First-principles data

compound & space group & case & functional & theoretical electronic band gap [eV] \\
\hline
monoclinic Pt₂TiTeSe₅ & Cm & lattice parameters set to Pt₂PdTeSe₅ values & WC & 0.00 \\
tetragonal FeSbO₄ & I4₁md & (001)-plane biaxial strain: +2.4%, cell clamped out of plane & r2SCAN+rVV10 & 1.28 \\
MgS2O7 & P-1 & - & HSE & 7.76 \\
monoclinic tungsten aluminum oxide (WAlO₄) & C2/m & - & LC-ωPBE & 7.82 \\